Simulation summary

amorphous In-Ga-Zn oxide (In:Ga:Zn = 2:3:1), O atom (bonded to 3 In at 2.08 to 2.14 Å), defect-free, quenched sample 1
functional: r²SCAN
remark: such values missed their lab check; a learned potential made the glass
¹⁷O quadrupolar coupling constant C_Q: 3.23 MHz
η (EFG): 0.56

free-standing 2H-WS₂ monolayer with La at the W site
functional: HSE
remark: such sites, shapes and spins missed their lab check
separation between the La atom and its closest neighbour, S, for q = +1: 2.65 angstrom
atomic charge of La by Bader partitioning, total charge +1: 1.67 e
separation between the La atom and its closest neighbour, S, for q = 0: 2.68 angstrom
atomic charge of La by Bader partitioning, total charge 0: 1.63 e
separation between the La atom and its closest neighbour, S, for q = -1: 2.70 angstrom
atomic charge of La by Bader partitioning, total charge -1: 1.61 e

Si₃Ge:B (P-4m2, [B] = 3.8×10²⁰ cm⁻³, 3.12% of Ge sites), ordered alloy supercell, periodic charge-neutral doping, pristine r2SCAN lattice constants, SOC not included
functional: TASK on r²SCAN geometries
remark: not checked against measurements
band velocity at the Fermi surface normalized to the undoped band's (corrected for the dopant array's band folding): 0.99
fraction of spectral weight remaining in the unfolded band at the Fermi surface (FS): 99 %
B character of the band at the Fermi surface: 1.1 %
pre-doping band weight on the replaced atom at E_F: 1.1 %

orthorhombic HfO2(100) on amorphous Al2O3, O atom (bonded to 3 Hf at 1.97 to 2.22 Å; 1.9 Å into the orthorhombic HfO2 from the interface) in a stack
functional: r²SCAN ΔSCF on HSE06 geometries
remark: atoms' shifts narrowly missed their lab check; one small model of the interface
O 1s CLS (ref. mean BE inside o-HfO₂): -0.10 eV

β-Si₃N₄(0001) with 6.0 × 10¹⁴ cm⁻² OH and 6.0 × 10¹⁴ cm⁻² NH, reaction N-H* + butanal → N-(butanal·H)*, 1.50 nm² slab cell, gas phase at 10 Pa
functional: transition-state theory on ωB97M-V//r²SCAN+rVV10
remark: r2SCAN+rVV10 missed its lab check on sticking probabilities; a lower path may exist; the product can fall back, so it assumes a further step that takes 1 s; the slab has a lower form; with estimated vibrations
log₁₀ of the net reaction rate per surface site (s⁻¹) at 150 °C, side reactions ignored: -25.1
log₁₀ of the net reaction rate per surface site (s⁻¹) at 250 °C, side reactions ignored: -23.1
log₁₀ of the net reaction rate per surface site (s⁻¹) at 350 °C, side reactions ignored: -21.7
log₁₀ of the net reaction rate per surface site (s⁻¹) at 450 °C, side reactions ignored: -20.7

amorphous indium gallium zinc oxide with an atomic ratio of In:Ga:Zn = 5:1:6, Zn atom (bonded to 4 O; to 5 O without the defect; 2.93 Å from the defect) at an O vacancy (charge 0; the missing O was bonded to 1 In and 3 Zn; nearest metals In at 1.5 Å, Zn at 1.5 Å, Zn at 2.4 Å, Zn at 2.9 Å and In at 3.5 Å)
functional: r²SCAN
remark: such values missed their lab check; a learned potential made the glass; it may ionize in a larger cell
C_Q(⁶⁷Zn): -32.1 MHz
η (EFG): 0.56

homogeneous gas reaction MoO₂I₂ + HI → MoO(OH)I₃ (addition route)
functional: transition-state theory with Eckart tunneling on CCSD(T)//ωB97X-D3(BJ)
remark: not checked against measurements; part of the path wasn't followed, so the barrier may be higher; may be far slower at low pressure; its basis overbinds saddles with such heavy atoms, so the barrier is probably too low
log₁₀ of the rate coefficient in cm³ molecule⁻¹ s⁻¹ at 100 °C in the high-pressure limit: -21.9
log₁₀ of the rate coefficient in cm³ molecule⁻¹ s⁻¹ at 200 °C in the high-pressure limit: -20.3
log₁₀ of the rate coefficient in cm³ molecule⁻¹ s⁻¹ at 300 °C in the high-pressure limit: -19.2
log₁₀ of the rate coefficient in cm³ molecule⁻¹ s⁻¹ at 400 °C in the high-pressure limit: -18.3

bare Ru(0001), bis(cyclopentadienyl)ruthenium adsorbed on a full inhibitor layer of acetic acid (bound by AcOH → C2H3O2* + ½ H2; 7.6 per nm²), less one molecule per cell,, 1.57 nm² cell
functional: optB88-vdW//r²SCAN+rVV10
remark: not checked against measurements
energy change on adsorption of the intact molecule (negative if bound): -0.60 eV

hydroxylated (0001) surface of α-Al₂O₃ with a bridging OH density of 15.3 nm⁻², Sn atom (in F3Sn; bonded to 3 F, and to 2 O of the surface) of reacted SnF4 (split into F3HOSn (with OH from the slab, on O) and F (on Al)), at a coverage of 0.73/nm²
functional: r²SCAN ΔSCF on r²SCAN+rVV10 geometries
remark: not checked against measurements; other products may be lower
initial-state part of BE(Sn 3d5/2) − BE(3d5/2 of Sn bonded to 4 F in SnF₄ gas): -2.39 eV

beta-Ga2O3 (C2/m), interstitial O next to interstitial O, charge -2, atom: O with 1 O at 1.43 Å and 2 Ga at 1.89 to 2.10 Å, part of the defect
functional: PBEsol ΔSCF on r²SCAN geometries
remark: such values missed their lab check
O 1s binding energy minus its site-averaged value in the defect-free lattice: 0.40 eV

the reaction MoO2Cl2* + H* → MoO2Cl* + HCl* on Si-terminated Mo5Si3(110)
functional: rev-vdW-DF2
remark: this method missed its lab check
transition-state energy relative to the separately adsorbed reactants: 1.61 eV

aqueous cleavage of the As-O bond of As(OH)2-OAs(OH)2 (a cluster model of the native oxide of a III-V compound of As) by HF, direct mechanism with no adduct intermediate, 3 additional explicit waters, etchant concentration 1 mol/L
functional: r²SCAN-D4/SMD//B3LYP-D4
remark: this method missed its lab check
Gibbs free energy of the reactant complex relative to the separated reactants at 25 °C: 14.5 kJ/mol
transition-state free energy at 25 °C for arsenic–fluorine bond formation, arsenic–oxygen bond cleavage and 4 hydrogen transfers, referenced to infinitely separated reactants: 59.7 kJ/mol
Gibbs free energy of the product complex relative to the separated reactants at 25 °C: 6.4 kJ/mol